## B1 cesium iodide
PBE+D3(BJ)+SOC results
harmonic mean of the directional hole effective masses: 1.049 m₀

## CuAu-ordered Ga₀.₅Al₀.₅As (P-4m2, #115), -1.5% uniaxial strain along [100]
PBE+D3(BJ) results
harmonic mean of the directional hole effective masses: 0.176 m₀

## ordered In₀.₅Ga₀.₅S₀.₅Se₀.₅ (P-6m2, #187)
PBE+D3(BJ) results
harmonic mean of the directional hole effective masses: 0.400 m₀
shear modulus (VRH average): 18.09 GPa
Young's modulus E in the Hill approximation: 45.09 GPa
C11: 80.86 GPa
C12: 24.91 GPa

## MgGeN₂ (magnesium germanium nitride) (P3m1, #156)
DFT (PBE) results
remark: doubtful: the gap is so narrow that the bands may be inverted
harmonic mean of the directional hole effective masses: 0.398 m₀

## Na2LiS3 (Amm2)
SCAN results
harmonic mean of the directional hole effective masses: 0.926 m₀

## NaMnBi (P4/nmm), -1.5% biaxial strain in the (110) plane
DFT (PBE) results
harmonic mean of the directional hole effective masses: 0.299 m₀
maximum site-projected spin moment: 3.694 μB
E_strain: 2.165 meV per atom
mean in-plane normal stress in the tension-positive convention: -0.851 GPa
experiment: unstrained NaMnBi (PbFCl type, P4/nmm): ordered moment 4.58 μB (for Mn, extrapolated to 0 K)

## Sc2Ga2AlN5 (C2/m)
DFT (r2SCAN) results
harmonic mean of the directional hole effective masses: 0.595 m₀

## Ag₂PbP₂O₇ (silver lead pyrophosphate) (P-1, #2), -1% uniaxial strain along [100]
DFT (PBEsol) results
remark: doubtful
harmonic mean of the directional hole effective masses: 7.001 m₀

## HfSn2N4 (Pm)
DFT (r2SCAN) results
harmonic mean of the directional hole effective masses: 1.562 m₀

## ordered CdIn₀.₅Ga₁.₅O₄ (R-3m, #166)
r2SCAN+D3(BJ) results
remark: doubtful
harmonic mean of the directional hole effective masses: 2.396 m₀

## Zr₃GeO₈ (Cm, #8)
DFT (PBE) results
remark: doubtful
harmonic mean of the directional hole effective masses: 8.659 m₀

## GeSi2 (I-4m2), -2% uniaxial strain along [001]
DFT (PBE) results
harmonic mean of the directional hole effective masses: 0.190 m₀

## SnZnTe₂ (P-6m2, #187)
rev-vdW-DF2 results
remark: doubtful: the gap is so narrow that the bands may be inverted
harmonic mean of the directional hole effective masses: 0.306 m₀

## ordered CsCl₀.₆Br₀.₄ (Immm, #71)
optB88-vdW results
remark: doubtful
harmonic mean of the directional hole effective masses: 1.512 m₀

## Li₂N₂S₃O₃ (C2, #5), -1% uniaxial strain along [100]
DFT (LDA) results
remark: doubtful: the gap is so narrow that the bands may be inverted
harmonic mean of the directional hole effective masses: 1.616 m₀

## SnZrO₄ (C2, #5)
LAK results
remark: doubtful
harmonic mean of the directional hole effective masses: 3.458 m₀

## SbSeS (C2/m, #12)
DFT (r2SCAN) results
remark: doubtful
harmonic mean of the directional hole effective masses: 0.355 m₀

## elpasolite cesium sodium indium chloride
GLLB-SC results
remark: doubtful
harmonic mean of the directional hole effective masses: 1.945 m₀

## w-boron nitride, +3% uniaxial strain along [0001], other dimensions held
non-SCC DFTB (tight binding) results
harmonic mean of the directional hole effective masses: 0.605 m₀
E_strain: 10.90 meV per atom
applied uniaxial stress (σ > 0 for tension): 17.03 GPa

## ordered Na₀.₅Li₀.₅MgF₃ (Amm2, #38), at 2.5 GPa
MS2 results
harmonic mean of the directional hole effective masses: 2.228 m₀

## MnAl2Te4 (Fmm2), -2.4% biaxial strain in the (001) plane
DFT (PBEsol) results
remark: doubtful: the gap is so narrow that the bands may be inverted
harmonic mean of the directional hole effective masses: 0.333 m₀

## SnPbO₂ (P4mm, #99), +2% uniaxial strain along [001]
PBE+D3 results
harmonic mean of the directional hole effective masses: 1.958 m₀
E_strain: 0.528 meV per atom
applied uniaxial stress (σ > 0 for tension): 0.409 GPa

## ScGaO₃ (Cm, #8)
DFT (LDA) results
remark: doubtful
harmonic mean of the directional hole effective masses: 2.126 m₀

## NbNO₅ (P4/nmm, #129)
DFT (PBEsol) results
remark: doubtful
harmonic mean of the directional hole effective masses: 2.045 m₀